DFT results

Formula, Space group, Theory, Mean atomic volume [Å³/atom]
V₂SiN₂S₂, P6̄m2, PET-MAD-S 1.6 (machine-learned potential), 11.5